Calculated properties

Al2AgCo (P4/mmm), silver-site gold, ε_biaxial = -3%, strain plane (001) in the ordered-cell basis, doping level 1/8; PBEsol; ΔE_sub: -0.49 eV